Calculated properties

| crystal | symmetry | case | theory | remark | isotropic ¹⁷⁷Hf hyperfine coupling a [MHz] | axial ¹⁷⁷Hf hyperfine coupling b (A∥ = a + 2b) [MHz] |
|---|---|---|---|---|---|---|
| hafnium zirconate | No. 7 | N$_{\mathrm{O}}$, polar orthorhombic phase, Hf and Zr in alternate (001) planes, charge +2, spin 1/2, on the O site with 2 Hf and 1 Zr at a mean 2.11 Å, about C1 symmetry, nucleus: Hf with 7 O at 2.07 to 2.28 Å, 3.1 Å from the atom with the most spin | HSE06 hybrid DFT | the isotropic part lacks core polarization | 21.2 | 2.38 |
| monoclinic hafnium(IV) oxide | - | Cu$_{\mathrm{Hf}}$, charge 0, spin 1/2, about C1 symmetry, nucleus: Hf with 7 O at 2.06 to 2.16 Å, 2.06 Å from the atom with the most spin | HSE06 hybrid DFT | hardly checked against measurements for such a metal; a lower, rearranged state exists; the isotropic part lacks core polarization | -23.9 | 0.66 |